DFT results

At the r²SCAN level, the neutral V_K defect in MgKP (P4/nmm, #129) (24 atoms/cell) (remark: doubtful) shows a net spin moment of the cell of 0.970 μB. According to r²SCAN, the Ba_La defect (site 1 of 3) in La₃Cs₃Si₂I₄ (Cc, #9) (substitution level 1/6) has a net spin moment of the cell of 1 μB and a largest spin moment on one atom of 0.171 μB. At the PBEsol level, the neutral V_Si defect (next to 7 Co, 5 Ge and 1 Si) in Co₂GeSi (P2₁, #4) (32 atoms/cell) (remark: doubtful: the moment doesn't fit the electron count, so bands are partly filled on this k-mesh) shows a net spin moment of the cell of 3.466 μB and a largest spin moment on one atom of 0.345 μB. At the PBE level, Pb substituting for Na in NaLuO2 (I41/amd) (1 in 8) shows a net spin moment of the cell of 0.997 μB and a largest spin moment on one atom of 0.261 μB. According to PBE0, the Li_Mg defect in Mg₄SiGe (P4/mmm, #123) (substitution level 1/16) (remark: doubtful) has a net spin moment of the cell of 0.250 μB and a largest spin moment on one atom of 0.041 μB. At the HSE06 level, the neutral Vac_O defect (next to 1 Mn and 3 V) in V₃MnLi₂O₈ (R3, #146) (28 atoms/cell) shows a net spin moment of the cell of 16 μB and a largest spin moment on one atom of 4.476 μB. At the PBE level, the neutral V_Nb defect in NbTaO₅ (C2/m, #12) (28 atoms/cell) shows a net spin moment of the cell of 1.001 μB and a largest spin moment on one atom of 0.346 μB. At the PBE level, the N_O defect (site 2 of 3) in Ti₃HfO₈ (Cmmm, #65) (with 12.5% nitrogen) shows a net spin moment of the cell of 1 μB and a largest spin moment on one atom of 0.469 μB. According to r²SCAN, the Sn_In defect in Al₂GaInO₆ (R3, #146) (substitution level 1/4) has a net spin moment of the cell of 0.926 μB and a largest spin moment on one atom of 0.306 μB. At the PBE level, the neutral V_F defect in alpha-PbO2-type zinc(II) fluoride (24 atoms/cell) (remark: doubtful) shows a net spin moment of the cell of 0.000 μB and a largest spin moment on one atom of 0.000 μB. According to PBE, the Ge_P defect in In₂PN (P-4m2, #115) (substitution level 1/8) (remark: doubtful) has a net spin moment of the cell of 0.258 μB and a largest spin moment on one atom of 0.042 μB. According to PBEsol, the Fe_V defect (6-fold site) in V₂SbTeS (P2₁/m, #11) (with 25% iron) (remark: doubtful) has a net spin moment of the cell of 1.769 μB and a largest spin moment on one atom of 0.925 μB.